| Crystal | Case | Method | Remark | Activation barrier from the adsorbed reactant [eV] | Reverse activation barrier from the separately adsorbed products [eV] |
|---|---|---|---|---|---|
| cleavage of CH<sub>3</sub>OH* into CH<sub>2</sub>OH* and H* on the (0001) face of ruthenium predosed with 1.9 chd per square nanometre | 1.59 nm² cell, chd: 1,3-cyclohexadiene | optB88-vdW//rev-vdW-DF2 | the same calculation in rev-vdW-DF2 missed its lab check on clean surfaces' barriers | 0.90 | 0.83 |